First-principles data

RPBE predicts that NO adsorbed on the clean W(110) surface (not dissociated, surface concentration 0.88E14 cm-2) (remark: at best metastable, as a reacted form is lower in r2SCAN+rVV10) has a shortest adsorbate–surface O–W distance of 1.98 Å. r2SCAN+rVV10 gives iPrOH adsorbed on bare monoclinic WO3(001) (coverage 0.92 per nm², intact) (remark: distant slab atoms move, so it may depend on the cell's size) a shortest adsorbate–surface O–W distance of 2.24 Å, a r_min(H···O), hydrogen bond O–H···O with adsorbate as H donor of 1.91 Å, a largest C-O bond length change, adsorbed minus free molecule of 0.038 Å and a largest O-H bond length change, adsorbed minus free molecule of 0.014 Å.